crystal	symmetry	case	functional	3D migration barrier [eV]
La2SbTe	P4/mmm	La migration by the vacancy mechanism, path: the easiest that leads in all three directions	r²SCAN+rVV10 on a learned potential's paths	3.00
orthorhombic yttrium orthoaluminate	-	migration of the O vacancy, ion charge: -2, path: the easiest that leads in all three directions	r²SCAN on a learned potential's paths	0.67
barium nickel fluoride	Cmc2_1, No. 36	F diffusing interstitially, ion charge: -1, path: the easiest that leads in all three directions	r²SCAN+U on a learned potential's paths	0.63
AlB2-type manganese diboride	P6/mmm, No. 191	migration of the B vacancy, path: the easiest that leads in all three directions	r²SCAN on a learned potential's paths	2.71
Ba4O12TiZr3	I4mm, No. 107	Ba diffusing interstitially, ion charge: 2, path: the easiest that leads in all three directions	r²SCAN on a learned potential's paths	0.42
LiO8Ta3	C2/c, No. 15	migration of the Li vacancy, ion charge: 1, path: the easiest that leads in all three directions	r²SCAN on a learned potential's paths	2.26
rhombohedral antimony	-	migration of the Sb vacancy, path: the easiest that leads in all three directions	r²SCAN+rVV10 on a learned potential's paths	0.88
AuZr2	I4/mmm, No. 139	migration of the Zr vacancy, path: the easiest that leads in all three directions	r²SCAN on a learned potential's paths	0.96
P8Sr5	C2/m, No. 12	migration of the Sr vacancy, ion charge: 2, path: the easiest that leads in all three directions	r²SCAN+rVV10 on a learned potential's paths	2.03
Ca2ZrO4	Pbam	O migration by the vacancy mechanism, charge: -2, path: the easiest that leads in all three directions	r²SCAN on a learned potential's paths	1.28
apatite-type Sr5(PO4)3F	-	F diffusing interstitially, ion charge: -1, path: the easiest that leads in all three directions	r²SCAN on a learned potential's paths	1.88
TaB2	I41/amd	B migration by the interstitial mechanism, path: the easiest that leads in all three directions	r²SCAN on a learned potential's paths	1.02
Al2B2CaO7	R-3c, No. 167	Ca diffusing interstitially, ion charge: 2, path: the easiest that leads in all three directions	r²SCAN on a learned potential's paths	1.97
O15Sr5Ta4	P-3c1, No. 165	migration of the Sr vacancy, ion charge: 2, path: the easiest that leads in all three directions	r²SCAN on a learned potential's paths	4.23
chalcopyrite AlAs2Ga	-	Al diffusing interstitially, ion charge: 3, path: the easiest that leads in all three directions	r²SCAN on a learned potential's paths	1.04
N6Nb5	P6_3/mcm, No. 193	migration of the N vacancy, path: the easiest that leads in all three directions	r²SCAN on a learned potential's paths	4.16
LuNi4As2	P42/mnm	Ni migration by the vacancy mechanism, path: the easiest that leads in all three directions	r²SCAN on a learned potential's paths	1.10
YRhZn	Cmcm	Rh migration by the interstitial mechanism, path: the easiest that leads in all three directions	r²SCAN on a learned potential's paths	1.70
Pb3Ga3Ge2SbO14	P321	Pb migration by the interstitial mechanism, charge: 2, path: the easiest that leads in all three directions	r²SCAN on a learned potential's paths	1.03
wolframite-type MgWO4	P2/c	Mg migration by the vacancy mechanism, charge: 2, path: the easiest that leads in all three directions	r²SCAN on a learned potential's paths	2.28
rhombohedral bismuth(III) selenide	R-3m, No. 166	migration of the Bi vacancy, ion charge: 3, path: the easiest that leads in all three directions	r²SCAN+rVV10 on a learned potential's paths	1.88
α-Fe2O3	R-3c	Fe migration by the vacancy mechanism, charge: 3, path: the easiest that leads in all three directions	r²SCAN+U on a learned potential's paths	1.54
Ni2SbTe2	P6_3/mmc, No. 194	Ni diffusing interstitially, path: the easiest that leads in all three directions	r²SCAN+rVV10 on a learned potential's paths	1.91
CdSe5Zn4	R3m, No. 160	Se diffusing interstitially, path: the easiest that leads in all three directions	r²SCAN on a learned potential's paths	0.64